Compound; Space group; System; Method; Remark; Result
BiSbSeTe2; #160; -; LDA; doubtful: the gap is so narrow that the bands may be inverted; electron effective mass m* 0.19 m0
NbWGeSi3; #6; neutral Ge antisite on the Si site (Ge_Si) (next to 4 Ge, 3 Nb, 1 Si and 2 W), 24-atom supercell; PBEsol; -; density of states within about 0.4 eV of the Fermi energy 0.267 states/eV per atom
hexagonal Li3P; -; (10-10) surface, 14.6 Å thick film; r2SCAN; doubtful: it includes the strain energy of another functional's geometry; surface energy σ 1.55 J/m²
Sc3InGaN5; #160; -; SevenNet-0 (machine-learned potential); -; average volume per atom 11.4 A^3/atom